Calculated properties

Formula  Symmetry  Case  Method  Result
trigonal SnAs4Se7  No. 164  +1.2% uniaxial deformation along [11-20]  r2SCAN+rVV10  calculated minimum direct energy gap 0.400 eV
In4SiO8  C2/m  at 4 GPa  hybrid DFT (HSE06)  calculated minimum direct energy gap 3.143 eV
monoclinic Na2Sn2O5  No. 12  -  hybrid DFT (HSE06)  calculated minimum direct energy gap 2.786 eV
tetragonal Pb2LiCuS2F2  No. 115  biaxial ε_∥ = -3.6%, (001) plane  DFT (PBEsol)  calculated minimum direct energy gap 1.519 eV
cubic Lu2Zr2S7  No. 227  -  CAM-B3LYP  calculated minimum direct energy gap 4.065 eV
rhombohedral Au2AlGaO4  No. 166  using the Ag2AlGaO4 cell parameters  r2SCAN+D3(BJ)-ATM  calculated minimum direct energy gap 2.143 eV
Hg4P6N12S  I-43m  -  GW (G0W0 from r2SCAN)  calculated minimum direct energy gap 3.451 eV
monoclinic CsUO3Br  No. 11  uniaxial strain ∥ [010]: +3%, transverse dimensions constant  DFT (r2SCAN)  calculated minimum direct energy gap 2.061 eV
rhombohedral CaHfCl6  No. 148  -  hybrid DFT (HSE06)  calculated minimum direct energy gap 5.568 eV; VRH shear modulus G 11.28 GPa; Young's modulus (Voigt–Reuss–Hill average) 26.37 GPa; stiffness matrix element C11 25.08 GPa; stiffness matrix element C12 0.04 GPa; stiffness matrix element C13 10.74 GPa
tetragonal KLaZrSnO6  No. 82  biaxial ε_∥ = -2%, (110) plane  DFT (r2SCAN)  calculated minimum direct energy gap 4.697 eV
CO2  Pbcn  -  HSE12s  calculated minimum direct energy gap 8.642 eV; hole effective mass (harmonic mean over directions) 3.387 mₑ
orthorhombic ScGa2Al4P7  No. 44  -  GW (G0W0 from HSE06)  calculated minimum direct energy gap 2.225 eV